Computed values

Compound & Space group & Case & Theory & Result \\
\hline
orthorhombic Ba$_3$Sr$_4$O$_7$ & Immm, #71 & -2.4% [001] uniaxial strain & SevenNet-0 (machine-learned potential) & volume 19.4 A^3/atom \\
rhombohedral YZrCo$_3$Al & R3m, #160 & - & vdW-DF-cx & volume 14.7 A^3/atom \\
monoclinic Ac$_2$AlInTe$_4$ & Pm, #6 & - & PET-OMat-S (machine-learned potential) & G$_{Hill}$ 23.30 GPa; Young's modulus E in the Hill approximation 58.71 GPa; frequency of the highest optical mode at Γ in the computed cell 260.2 cm^-1; ν$_{VRH}$ 0.260; longitudinal sound velocity v$_l$ (polycrystalline) 3.218 km/s; transverse elastic wave velocity in the polycrystal 1.833 km/s \\
orthorhombic Nb$_5$Ir & Cmmm, #65 & - & DFT (PBEsol) & formation enthalpy -0.27 eV/atom \\